Simulation summary

compound	space group	method	result
MnOsIrGa	F-43m, No. 216	DFT (r2SCAN)	mass per unit volume 15.47 g cm⁻³; energy relative to the most stable decomposition products 59 meV/atom; E_coh per atom 5.62 eV atom⁻¹; density of states at the Fermi energy 0.49 per eV per atom
ZnSnF6	R-3, No. 148	hybrid DFT (HSE06)	calculated energy band gap 6.36 eV
LaTiSbO6	P312, No. 149	DFT (r2SCAN)	mass per unit volume 5.48 g cm⁻³; E_coh per atom 5.98 eV atom⁻¹
KLiTl2O4	I-42m, No. 121	a search for the first decomposition (r²SCAN), in part estimated by learned potentials	mass loss as O2 in the first decomposition step 1.9 %